Computed values

Calculations on off-center C on the Al site in Al2 Sc1 in #227 with r2SCAN (remark: not checked against measurements) yield a ΔEf relative to the most stable C site (Al-rich limit set by E_f = 0 for a native defect) of 1.63 eV, a ΔEf relative to the most stable C site (Sc-rich limit set by E_f = 0 for a native defect) of 0.57 eV and a relative formation energy of C (most stable site = 0) at chemical potentials midway between the two limits of 1.10 eV.
Calculations on sphalerite-structure GaN:La (16.7 at.% of cations) (stress-free, one quasi-random Ga40La8N48 cell) with HSE06 on r2SCAN+rVV10 geometries (remark: not checked against measurements) yield an energy relative to the wurtzite phase of 45.9 meV per formula unit.
Calculations on a surface Ga atom (bonded to 3 O, and to N of the adsorbate; 0.1 Å above the adsorbate-free surface's top heavy atom) beside the adsorbed product of the step SiMe3(NMe2) → SiMe3* + NMe2* on clean β-Ga₂O₃(010) surface (coverage 0.73 per nm²) with PBEsol ΔSCF on r2SCAN+rVV10 geometries (remark: its lab check passed, but had no case like this; the surface is metastable, as it has a lower form; the product may have lower forms) yield a XPS chemical shift of Ga 2p3/2 from the substrate component of 0.57 eV.
Calculations on near-interface regular Hf–O bond, a-HfO₂ on a-In₃GaZn₂O₈ (0.8 Å into the amorphous HfO2 from interface 1, total charge 0, reaction: Hf-O + H2 → Hf-H + H-O) with r2SCAN+rVV10 (remark: one path at one site in one model; not checked against measurements) yield a forward activation energy of 0.54 eV, a reverse reaction barrier of 0.44 eV and an energy difference between final and initial states, E_f − Ei of 0.10 eV.
Calculations on an In atom (neighbours O at 2.13, 2.15, 2.24 and 2.26 Å; H at 1.86 Å; nearest metal Zn at 3.11 Å; 1.86 Å from the defect) at interstitial H (charge -1; as H on metal; nearest metals In at 1.9 Å, Zn at 1.9 Å, In at 2.3 Å, Ga at 3.1 Å and In at 3.3 Å) in amorphous InGaZnO4 of low density (4.75 g/cm³) with LAK on r2SCAN geometries (remark: such values missed their lab check, which had only other elements; a learned potential made the glass; usually not the lowest form at this charge; includes a lasting rearrangement of the glass; the sign means little, as η is near 1) yield an indium-115 quadrupolar coupling C_Q of 208 MHz and an EFG tensor asymmetry of 0.95.
With B3LYP-D4/C-PCM with no outer waters, we obtain for [Fe(C₂H₃N₃)(OH)(H₂O)₄]2+ in water (octahedral, sextet, ligand bound by 1 ring N, protonated at ring N; ligand, in any protonation state: 1,2,4-triazole) a Fe–N_ring bond distance of 2.098 angstrom, a Fe–OH bond length of 1.832 angstrom, a minimum Fe–O(H2O) bond distance of 2.089 angstrom and a maximum Fe–O(water) bond length of 2.169 angstrom.
Calculations on the cleavage of the Si–Sn bond by aqueous OH⁻ in the SiH₃-SnH₃ cluster model of SiGeSn (3 further explicit waters, etchant at 1 mol/L, associative path) with ωB97M-V/C-PCM//B3LYP-D4 (remark: this method missed its lab check) yield a maximum Gibbs energy rise from the reactants or any minimum to a later transition state at 25 °C of 44.7 kJ/mol and a log₁₀(k_TST/s⁻¹) per bond (25 °C, [etchant] = 1 M) of 5.0.
Calculations on tetragonal (P4mm) PbTiO₃(001) sandwiched between short-circuited Pt(001) electrodes (17 cation planes thick, ending in PbO, fcc Pt strained to fit the film, abrupt single-domain model, with Ca in place of all the outermost cations at its top interface, polarized away from the top interface) with RPBE on r2SCAN+rVV10 geometries (remark: the same calculation in HSE06 missed its lab check) yield a conduction-band offset from the electrode Fermi level (P away from the interface) of 1.32 eV, an electron barrier Φe at the interface with positive bound polarization charge of 0.85 eV, a p-type SBH (polarization away from the interface) of 0.43 eV and a depth of the valence-band maximum below the electrode Fermi level (P toward the interface) of 0.90 eV.
Calculations on the Ga vacancy in wurtzite GaN (charge -1, spin 1, about Cs symmetry, nucleus: N with 3 Ga at 1.92 to 1.93 Å, with the most spin, mean of 2 alike) with HSE06 yield a ¹⁴N HFC principal value Aii (lowest in magnitude) of -0.34 MHz, a ¹⁴N HFC principal value Aii (second largest in magnitude) of -0.48 MHz, a largest-magnitude principal value of the ¹⁴N hyperfine tensor of 56.9 MHz and a core spin-polarisation contribution to the ¹⁴N Fermi contact term of -19.5 MHz.
With r2SCAN+rVV10, we obtain for SiMe3(OH) adsorbed on bare Cu(111) (coverage 1.14 per nm², intact) an E_def,surf of 0.04 eV, an adsorbate strain energy (distortion/interaction analysis) of 0.04 eV, an interaction energy between the deformed adsorbate and the deformed surface of -0.82 eV and an E_ads,nl (nonlocal dispersion part of the adsorption energy) of -0.39 eV.
With LC-ωPBE-D3(BJ)/SMD//B3LYP-D4 with no outer waters, we obtain for the aqueous conversion of [Co(C2H8N2)(H2O)4]³⁺ (octahedral, singlet, ligand bound by 2 amine N) to [Co(C2H8N2)(H2O)5]³⁺ (octahedral, quintet, ligand bound by 1 amine N) (balanced by liquid water; ligand, in any protonation state: ethylenediamine) (remark: not checked against measurements) a Gibbs energy change under standard-state conditions at 25 °C of 58.7 kJ/mol.
With r2SCAN, we obtain for a C-on-O substitution complexed with a H interstitial in monoclinic ZrO₂ (charge -1, on the O site with 4 Zr at 2.15 to 2.27 Å, atom: Zr with 6 O at 2.04 to 2.34 Å, 1 C at 2.19 Å and 1 H at 2.22 Å, 2.2 Å from the defect) a ground-state Bader charge of Zr of 2.53 e and a Zr Bader charge variation ΔQ with respect to the perfect lattice of -0.13 e.
Calculations on the gas-phase reaction SiH3(OiPr) → SiH2(OiPr) + H with ωB97M-V//PBE0-D3(BJ) yield an enthalpy of bond dissociation at 298 K of 387.7 kJ/mol, a reaction Gibbs free energy at 298 K and 1 bar of 353 kJ/mol, a reaction Gibbs free energy at 500 K and 1 bar of 329 kJ/mol and a reaction Gibbs free energy at 700 K and 1 bar of 303 kJ/mol.
With HSE06, we obtain for a Si dangling bond (backed by two N and one O) with B in place of the Si near the interface of Si4O5N2 on Si(001) (4.1 Å into the amorphous Si4O5N2 from interface 1) (remark: one site in one model; not checked against measurements) a passivation reaction energy (negative if exothermic) exchanging atoms with α-rhombohedral B and Si (Fermi level at mid-gap of Si) of -0.95 eV.
Calculations on a MeCp* layer on Pt(111) (1.29 nm² cell) with rev-vdW-DF2 yield a Φ(θ = 0.8 nm⁻²) of 4.82 eV, a mean net charge per adsorbate from Bader analysis, coverage 0.8 per nm² of 0.15 e, a Φ(θ = 1.6 nm⁻²) of 4.21 eV, a mean net charge per adsorbate from Bader analysis, coverage 1.6 per nm² of 0.06 e, a Φ(θ = 2.3 nm⁻²) of 3.81 eV and a mean net charge per adsorbate from Bader analysis, coverage 2.3 per nm² of -0.03 e.
Calculations on polar o-ZrO₂ co-doped on the cation sublattice with La (6.25%) and Mo (3.12%) (stress-free, one quasi-random Zr29La2MoO64 cell) with HSE06 (remark: not checked against measurements) yield a lattice parameter a of 5.329 angstrom, a b-axis lattice parameter of 5.102 angstrom and a lattice parameter c of 5.123 angstrom.